{"compound": "Si-O bond breaking by aqueous NH4⁺ HF2⁻ etchant in the Si(CH3)(OH)2-OSi(OH)3 cluster model of low-k carbon-doped oxide", "system": "3 further explicit waters, etchant at 1 mol/L, its parts already together, associative path", "method": "PBE0-D3(BJ)/SMD//B3LYP-D4", "remark": "this method missed its lab check", "ΔG‡(25 °C, largest rise from reactants or any earlier minimum) [kJ/mol]": 59.9, "common logarithm of the transition-state theory (TST) rate per bond per second with 1 molar pre-associated etchant at 25 °C": 2.3}